Task: estimate the PET-MAD-S 1.6 (machine-learned potential) result for ZnHgSSe (P222_1).
Answer: bulk modulus 58 GPa